Calculated properties

At the PET-MAD-S 1.6 (machine-learned potential) level, TaRh2Ga (space group P4/mmm) shows an average volume per atom of 15 Å³/atom.
At the HSE level, InGaN2 (space group P3m1) (at 1.5 GPa) shows an average volume per atom of 13 Å³/atom.
At the MACE-MPA-0 (machine-learned potential) level, In2CoSn (space group P63/mmc) shows an average volume per atom of 21 Å³/atom.
According to r²SCAN, Ti₆CN₅ (space group P-3m1, no. 164) has an average volume per atom of 10 Å³/atom.